Calculated properties

Rb3AgHg2Cl8 (P-3m1)
functional: r²SCAN+rVV10
E_above_hull: 60 meV per atom
cohesive energy per atom: 2.68 eV/atom
ρ: 4.07 g/cm3
formation energy with SOC: -1.417 eV/atom

Tl3Ag(SeO4)2 (P-3m1)
functional: r²SCAN
E_above_hull: 13 meV per atom
cohesive energy per atom: 3.44 eV/atom
ρ: 6.98 g/cm3
formation energy with SOC: -0.761 eV/atom